Computed values

trigonal GaAl$_{2}$C [P3m1, #156] | r2SCAN meta-GGA | rigidity modulus 37 GPa | Young modulus 96 GPa
MgPt2Ga2 [P-3m1] | r2SCAN+rVV10 | rigidity modulus 43.7 GPa | Young modulus 118 GPa
Fe2OsAl2Si3 [P-1] | r2SCAN meta-GGA | rigidity modulus 129 GPa | Young modulus 315 GPa
trigonal Ca$_{4}$Nb$_{2}$O$_{9}$ [P3c1, #158] | r2SCAN meta-GGA | rigidity modulus 60 GPa | Young modulus 158 GPa
tetragonal Tb$_{2}$MgGe$_{2}$ [P4/mbm, #127] | r2SCAN meta-GGA | rigidity modulus 61 GPa | Young modulus 146 GPa
tetragonal CaNd$_{2}$Te$_{4}$ [I$\bar{4}$2d, #122] | r2SCAN+rVV10 | rigidity modulus 27 GPa | Young modulus 70 GPa
Sc2SCl2 [P-3m1] | r2SCAN+rVV10 | rigidity modulus 17 GPa | Young modulus 45 GPa
monoclinic Si$_{2}$TeSe$_{3}$ [C2, #5] | r2SCAN+rVV10 | rigidity modulus 16 GPa | Young modulus 40 GPa
orthorhombic La$_{2}$Cu$_{2}$O$_{5}$ [Pnma, #62] | r2SCAN+U | rigidity modulus 42 GPa | Young modulus 111 GPa
FePd15O16 [Fmmm] | r2SCAN+U | rigidity modulus 35 GPa | Young modulus 99 GPa
orthorhombic CaMgZn$_{2}$O$_{4}$ [Cmc2$_{1}$, #36] | r2SCAN meta-GGA | rigidity modulus 30 GPa | Young modulus 84 GPa
tetragonal InSn$_{2}$Cl$_{5}$ [I4/mcm, #140] | r2SCAN+rVV10 | rigidity modulus 11 GPa | Young modulus 27 GPa